DFT results

- Sc6GeSi2Se3 (C2/m): r²SCAN bare Drude plasma energy 2.58 eV, unscreened plasma energy (minimum over polarisation directions) 2.32 eV, lowest plasmon excitation energy 17.45 eV, solar absorptance at zero transmittance 56 %, visible light transmittance of a 10 nm film 36 %, width of the hyperbolic region 0.00 eV
- SrCa2Ga2 (P4/mbm, No. 127): r²SCAN bare Drude plasma energy 3.29 eV, unscreened plasma energy (minimum over polarisation directions) 2.37 eV, lowest plasmon excitation energy 10.93 eV, plasmonic quality factor −ε_1/ε_2 at 633 nm 0.52, solar absorptance at zero transmittance 38 %, visible light transmittance of a 10 nm film 30 %
- AuSn3 (I4/mmm, No. 139): r²SCAN bare Drude plasma energy 7.90 eV, unscreened plasma energy (minimum over polarisation directions) 4.02 eV, lowest plasmon excitation energy 11.93 eV, plasmonic quality factor −ε_1/ε_2 at 633 nm 1.2, solar absorptance at zero transmittance 18 %, visible light transmittance of a 10 nm film 12 %
- CaLaY2As4 (P2/m, No. 10): r2SCAN+rVV10 bare Drude plasma energy 2.79 eV, unscreened plasma energy (minimum over polarisation directions) 2.55 eV, lowest plasmon excitation energy 15.58 eV, solar absorptance at zero transmittance 64 %, visible light transmittance of a 10 nm film 54 %, width of the hyperbolic region 0.00 eV
- Pd5SnSb (P4/mmm): r²SCAN bare Drude plasma energy 4.41 eV, unscreened plasma energy (minimum over polarisation directions) 4.19 eV, plasmonic quality factor −ε_1/ε_2 at 633 nm 0.63, solar absorptance at zero transmittance 36 %, visible light transmittance of a 10 nm film 27 %, width of the hyperbolic region 0.00 eV
- CuGa6 (Cmcm): r²SCAN bare Drude plasma energy 7.34 eV, unscreened plasma energy (minimum over polarisation directions) 6.32 eV, lowest plasmon excitation energy 14.15 eV, plasmonic quality factor −ε_1/ε_2 at 633 nm 1.2, solar absorptance at zero transmittance 16 %, visible light transmittance of a 10 nm film 10 %
- CaRu2Sb2 (I4/mmm, No. 139): r²SCAN bare Drude plasma energy 3.63 eV, unscreened plasma energy (minimum over polarisation directions) 3.23 eV, lowest plasmon excitation energy 15.72 eV, solar absorptance at zero transmittance 53 %, visible light transmittance of a 10 nm film 30 %, width of the hyperbolic region 0.00 eV
- Ti4Zn2In5 (P2/m, No. 10): r²SCAN bare Drude plasma energy 1.90 eV, unscreened plasma energy (minimum over polarisation directions) 1.42 eV, lowest plasmon excitation energy 13.97 eV, solar absorptance at zero transmittance 47 %, visible light transmittance of a 10 nm film 26 %, width of the hyperbolic region 0.00 eV
- ScRhPtCu (Pmmm, No. 47): r²SCAN bare Drude plasma energy 4.65 eV, unscreened plasma energy (minimum over polarisation directions) 3.88 eV, lowest plasmon excitation energy 11.47 eV, solar absorptance at zero transmittance 42 %, visible light transmittance of a 10 nm film 15 %, width of the hyperbolic region 0.00 eV
- AuCu3-type UIn3: r²SCAN bare Drude plasma energy 4.94 eV, lowest plasmon excitation energy 12.54 eV, plasmonic quality factor −ε_1/ε_2 at 633 nm 0.21, solar absorptance at zero transmittance 37 %, visible light transmittance of a 10 nm film 16 %, mean ε2 over 800–2500 nm (interband only, no Drude term) 29
- Ni6Zn5Sn (Cmmm, No. 65): r²SCAN bare Drude plasma energy 5.76 eV, unscreened plasma energy (minimum over polarisation directions) 5.07 eV, lowest plasmon excitation energy 14.90 eV, plasmonic quality factor −ε_1/ε_2 at 633 nm 0.60, solar absorptance at zero transmittance 39 %, visible light transmittance of a 10 nm film 40 %
- Ni8GaB2 (C2/m, No. 12): r²SCAN bare Drude plasma energy 3.54 eV, unscreened plasma energy (minimum over polarisation directions) 3.22 eV, lowest plasmon excitation energy 14.65 eV, plasmonic quality factor −ε_1/ε_2 at 633 nm 0.42, solar absorptance at zero transmittance 36 %, visible light transmittance of a 10 nm film 27 %
- Ta4WMo (P4/mmm, No. 123): r²SCAN bare Drude plasma energy 6.69 eV, unscreened plasma energy (minimum over polarisation directions) 5.12 eV, lowest plasmon excitation energy 23.24 eV, solar absorptance at zero transmittance 37 %, visible light transmittance of a 10 nm film 22 %, width of the hyperbolic region 0.00 eV
- Ba2Mo3As3 (P-6m2, No. 187): r²SCAN bare Drude plasma energy 1.74 eV, unscreened plasma energy (minimum over polarisation directions) 0.92 eV, lowest plasmon excitation energy 12.16 eV, interband absorption edge 0.49 eV, solar absorptance at zero transmittance 58 %, visible light transmittance of a 10 nm film 27 %
- Nb5Au4Si4 (I4/m): r²SCAN bare Drude plasma energy 2.70 eV, unscreened plasma energy (minimum over polarisation directions) 2.47 eV, lowest plasmon excitation energy 19.07 eV, solar absorptance at zero transmittance 46 %, visible light transmittance of a 10 nm film 23 %, width of the hyperbolic region 0.00 eV
- NiAuBi4 (C2/c): r2SCAN+rVV10 bare Drude plasma energy 3.97 eV, unscreened plasma energy (minimum over polarisation directions) 3.54 eV, lowest plasmon excitation energy 14.15 eV, plasmonic quality factor −ε_1/ε_2 at 633 nm 0.20, solar absorptance at zero transmittance 33 %, visible light transmittance of a 10 nm film 15 %